formula; system; method; remark; total-energy change from initial to final state [eV]
trivalent Si (one dangling bond, neighbors Ge, O and Si) near the interface between SiO2 and (001)-oriented Si0.5Ge0.5 epitaxially strained to Si; 0.7 Å into the Si0.5Ge0.5 from interface 2, total charge 0, reaction: Si-H + H′2 → Si-H′ + HH′; HISS; "one path at one site in one model; the reactants have a lower arrangement; the products have a lower arrangement; the same calculation in HSE06 missed its lab check"; 0.18
near-interface As dangling bond backed by Al, Ga and In (one each) in an Al2O3 on As-terminated In0.5Ga0.5As(001) stack; 1.0 Å into the In0.5Ga0.5As from interface 2, the lower As-terminated (001) face of In0.5Ga0.5As against Al2O3, total charge 0, reaction: As• + H2S → As-SH + H; LC-ωPBE; "one path at one site in one model; the released atom ends up bonded, not free; an end point may not be fully relaxed; the end is hardly a minimum; the path dips below its start; not checked against measurements"; -0.49